Ba<sub>2</sub>CoF<sub>6</sub> (I4/mmm, no. 139); r2SCAN+U; shear modulus G 30.3 GPa; Young's modulus E 79.0 GPa; Poisson ratio (ν) 0.30; mass per unit volume 5.46 g/cc; bulk modulus −V(∂P/∂V) 65.2 GPa; A<sub>U</sub> 0.53